| Compound | Symmetry | System | Method | Remark | Result | measured |
|---|---|---|---|---|---|---|
| Gd2Cu2GeSn | P-6m2 | - | PBEsol | - | lowest optical phonon at the zone centre (negative if imaginary) -76.67 cm⁻¹ | - |
| ZrTa2N | P4/nmm | - | r2SCAN | - | resistivity from phonons at 300 K (in the basal plane) 29.16 μΩ cm; resistivity from phonons at 300 K (along c) 44.95 μΩ cm; electron-phonon coupling constant λ 0.567; electrons' mean free path at 300 K 3.645 nm | - |
| Al2BAs3 | P3m1 | under uniaxial strain of +1% in the [0001] direction | r2SCAN | - | lattice constant a 3.806 Å; lattice constant c 9.575 Å; density 4.004 g/cm³; mean distance to the nearest neighbour 2.274 Å; shortest distance from B to its first shell of neighbours 2.088 Å; longest distance from B to its first shell of neighbours 2.296 Å | - |
| Zn2ZrO4 | Pbam | - | SevenNet-l3i5 (machine-learned potential) | without LO-TO splitting | highest zone-center phonon frequency 642 cm⁻¹ | - |
| ordered Ga0.25Al0.75Bi | P-4m2 | - | r2SCAN | - | density 6.345 g/cm³; mean distance to the nearest neighbour 2.757 Å; lattice constant a 4.514 Å; lattice constant c 12.67 Å; mean distance from the Bi site to its 4 nearest neighbours 2.757 Å | - |
| Cd3Zn3SeTe5 | P3m1 | under uniaxial strain of +2% in the [0001] direction | r²SCANh | - | computed band gap 1.18 eV | - |
| PtAs2 | C2/c | - | PET-OMAD-S (machine-learned potential) | - | shear modulus (Hill average) 47.61 GPa; Young's modulus (Hill average) 122.7 GPa; Poisson's ratio (Hill average) 0.288; longitudinal speed of sound in a polycrystal 4.087 km/s; transverse speed of sound in a polycrystal 2.229 km/s; elastic Debye temperature 273.0 K | PtAs2 (Pa-3): Debye temperature = 325 K (approximate) |
| SrNiAgSi2 | F222 | - | MACE-MPA-0 (machine-learned potential) | - | volume 18.6 Å³ per atom | - |